1. bare In<sub>0.5</sub>Ga<sub>0.5</sub>As(110) surface, Cl atom (bonded to Mo) of intact adsorbed MoO2Cl2, surface coverage 0.69 nm⁻²: PBEsol ΔSCF on r2SCAN+rVV10 geometries (remark: not checked against measurements; the alloy is an ordered stand-in; less sure, as electrons probably drifted into a level that the hole pulls down) core-level Cl 2p3/2 binding-energy shift (relative to Cl bonded to Mo in gaseous MoO2Cl2) -3.09 eV